LAK on r2SCAN geometries run on amorphous In-Ga-Zn oxide (In:Ga:Zn = 4:1:1), O atom (bonded to 2 In and 1 Ga; 3.27 Å from the defect) at an O vacancy holding one H (charge +1; as H on metal; the missing O was bonded to 3 In and 1 Ga; nearest metals In at 2.2 Å, In at 2.3 Å, Zn at 2.8 Å, In at 2.8 Å and Ga at 3.3 Å) (remark: such values missed their lab check; a learned potential made the glass; the sign means little, as η is near 1) finished: quadrupole coupling C_Q of ¹⁷O = 2.64 MHz
ωB97M-V//ωB97X-D3(BJ) run on gaseous Se(SiH3), name: (silyl)selenium (remark: not checked against measurements) finished: vertical ionization energy = 9.30 eV, adiabatic ionization energy = 9.09 eV, vertical electron affinity = 2.41 eV, adiabatic electron affinity = 2.59 eV, anion vertical detachment energy = 2.76 eV